At the GGA-PBEsol level, Mg5S2Se2Te (I4mm) shows a mean electron effective mass of 0.37 electron masses.
At the Stillinger-Weber (force field) level, Cd2Se3Zn (#156) (-1.5% (11-20) biaxial strain) shows an energy relative to the unstrained cell of 4.075 meV/atom and a mean in-plane stress, positive in tension of -1.722 GPa.
At the GGA-PBE level, Ni2PCl (P-4m2) (+3% biaxial strain in the (001) plane) (remark: without LO-TO splitting) shows a highest zone-center phonon frequency of 462 cm⁻¹.
According to PET-OMat-S (machine-learned potential), Si2N2O (Cmc21) (-2% biaxial strain in the (010) plane) has a lowest optical phonon at the zone centre (negative if imaginary) of 190.3 cm⁻¹.
At the LDA level, Cu5IrTaTi3 (#38) (external pressure of 8 GPa) shows a density of states within about 0.2 eV of the Fermi level of 0.545 states/eV per atom.
At the PBE+D3(BJ) level, NbSe3TeW (#156) (+0.75% (0001) biaxial strain) shows a strain normal to the (0001) plane of -0.326 %.
According to GGA-PBE, TiPtSi2 (P4/mmm) (on the lattice of TiNiSi2) has a mean distance to the nearest neighbour of 2.600 Å and a mean distance from the Pt site to its 12 nearest neighbours of 2.632 Å.
At the PET-OMat-S+D3(BJ) (machine-learned potential) level, Zn2SeTe (P3m1) (remark: without LO-TO splitting) shows a highest zone-center phonon frequency of 233 cm⁻¹.